DFT results

compound & case & theory & remark & result \\
\hline
a 4-atom Pt cluster on bare AlN(10-10) & lowest heaped or upright form & r²SCAN+rVV10 & - & closest Pt···Pt contact within the cluster 2.49 Å; d$_{min}$ to surface N 2.11 Å; total Bader charge of the cluster -0.90 e; cluster-projected net spin moment, Hirshfeld scheme 1.8 μB; cluster–support adhesion energy, E$_{adh}$ (gas-phase cluster fixed in the adsorbed geometry as reference, positive for binding) 8.74 eV \\
4-atom platinum cluster on the (110) surface of molybdenum & energetically preferred flat adsorption geometry & r²SCAN+rVV10 & - & closest Pt···Pt contact within the cluster 2.69 Å; d$_{min}$ to surface Mo 2.51 Å; total Bader charge of the cluster -2.88 e; cluster-projected net spin moment, Hirshfeld scheme 0.0 μB; cluster–support adhesion energy, E$_{adh}$ (gas-phase cluster fixed in the adsorbed geometry as reference, positive for binding) 20.54 eV \\
6-atom platinum cluster on the (111) surface of silver & energetically preferred flat adsorption geometry & r²SCAN+rVV10 & - & closest Pt···Pt contact within the cluster 2.57 Å; d$_{min}$ to surface Ag 2.72 Å; total Bader charge of the cluster -1.22 e; cluster-projected net spin moment, Hirshfeld scheme 1.8 μB; cluster–support adhesion energy, E$_{adh}$ (gas-phase cluster fixed in the adsorbed geometry as reference, positive for binding) 11.26 eV \\
Pt_3 on bare β-Mo$_2$N-type tetragonal W$_2$N(001) & most favorable stacked or standing-up configuration & GGA-PBEsol & the surface is metastable, as it has a lower form & closest Pt···Pt contact within the cluster 2.47 Å; d$_{min}$ to surface N 2.13 Å; total Bader charge of the cluster -0.83 e; cluster-projected net spin moment, Hirshfeld scheme 0.0 μB; cluster–support adhesion energy, E$_{adh}$ (gas-phase cluster fixed in the adsorbed geometry as reference, positive for binding) 8.28 eV \\
3-atom platinum cluster on the (0001) surface of titanium & energetically preferred flat adsorption geometry & GGA-PBEsol & includes a change of the slab's own moment; the program warned about an electronic state; the slab's magnetism may be an artefact & closest Pt···Pt contact within the cluster 2.84 Å; d$_{min}$ to surface Ti 2.40 Å; cluster-projected net spin moment, Hirshfeld scheme 0.0 μB; cluster–support adhesion energy, E$_{adh}$ (gas-phase cluster fixed in the adsorbed geometry as reference, positive for binding) 18.46 eV \\
6-atom Pt cluster on single-layer hexagonal BN & most favorable stacked or standing-up configuration & r²SCAN+rVV10 & - & closest Pt···Pt contact within the cluster 2.40 Å; d$_{min}$ to surface N 2.19 Å; total Bader charge of the cluster -0.15 e; cluster-projected net spin moment, Hirshfeld scheme 2.0 μB; cluster–support adhesion energy, E$_{adh}$ (gas-phase cluster fixed in the adsorbed geometry as reference, positive for binding) 3.37 eV \\
5-atom platinum cluster on the (110) surface of tungsten & most favorable stacked or standing-up configuration & r²SCAN+rVV10 & - & closest Pt···Pt contact within the cluster 2.58 Å; d$_{min}$ to surface W 2.48 Å; total Bader charge of the cluster -2.95 e; cluster-projected net spin moment, Hirshfeld scheme 0.0 μB; cluster–support adhesion energy, E$_{adh}$ (gas-phase cluster fixed in the adsorbed geometry as reference, positive for binding) 19.19 eV \\
cluster of 3 Pt atoms on the bare TiN(100) surface & most favorable stacked or standing-up configuration & r²SCAN+rVV10 & - & closest Pt···Pt contact within the cluster 2.48 Å; d$_{min}$ to surface N 2.00 Å; total Bader charge of the cluster -1.09 e; cluster-projected net spin moment, Hirshfeld scheme 0.0 μB; cluster–support adhesion energy, E$_{adh}$ (gas-phase cluster fixed in the adsorbed geometry as reference, positive for binding) 7.50 eV \\
4-atom platinum cluster on the (100) surface of copper & energetically preferred flat adsorption geometry & r²SCAN+rVV10 & - & closest Pt···Pt contact within the cluster 2.56 Å; d$_{min}$ to surface Cu 2.44 Å; total Bader charge of the cluster -1.60 e; cluster-projected net spin moment, Hirshfeld scheme 0.0 μB; cluster–support adhesion energy, E$_{adh}$ (gas-phase cluster fixed in the adsorbed geometry as reference, positive for binding) 14.20 eV \\
a 5-atom Pt cluster on Ir(111) & lowest heaped or upright form & r²SCAN+rVV10 & - & closest Pt···Pt contact within the cluster 2.61 Å; d$_{min}$ to surface Ir 2.57 Å; total Bader charge of the cluster -0.42 e; cluster-projected net spin moment, Hirshfeld scheme 0.0 μB; cluster–support adhesion energy, E$_{adh}$ (gas-phase cluster fixed in the adsorbed geometry as reference, positive for binding) 12.77 eV \\
3-atom platinum cluster on the (111) surface of aluminum & most favorable stacked or standing-up configuration & r²SCAN+rVV10 & - & closest Pt···Pt contact within the cluster 2.51 Å; d$_{min}$ to surface Al 2.35 Å; cluster-projected net spin moment, Hirshfeld scheme 0.0 μB; cluster–support adhesion energy, E$_{adh}$ (gas-phase cluster fixed in the adsorbed geometry as reference, positive for binding) 10.15 eV \\
4-atom platinum nucleus on the surface of monolayer MoS$_2$ & energetically preferred flat adsorption geometry & r²SCAN+rVV10 & - & closest Pt···Pt contact within the cluster 2.57 Å; d$_{min}$ to surface S 2.17 Å; total Bader charge of the cluster 0.01 e; cluster-projected net spin moment, Hirshfeld scheme 1.5 μB; cluster–support adhesion energy, E$_{adh}$ (gas-phase cluster fixed in the adsorbed geometry as reference, positive for binding) 4.15 eV \\